DFT results

When Hg<sub>6</sub>S<sub>5</sub>Se (P31m) is calculated with Stillinger-Weber (force field), the C44 is 20.97 GPa, the Hill-averaged Poisson ratio is 0.341, the polycrystalline longitudinal sound velocity is 3.514 km/s, the transverse sound velocity v<sub>t</sub> of the polycrystalline aggregate is 1.726 km/s and the Θ<sub>D</sub> (elastic) is 195.8 K.
When rhombohedral ZnB2SiO6 (R-3) is calculated with CHGNet 0.3.0 (machine-learned potential), the C44 is 47.87 GPa, the Hill-averaged Poisson ratio is 0.307, the polycrystalline longitudinal sound velocity is 8.609 km/s, the transverse sound velocity v<sub>t</sub> of the polycrystalline aggregate is 4.546 km/s and the Θ<sub>D</sub> (elastic) is 740.7 K.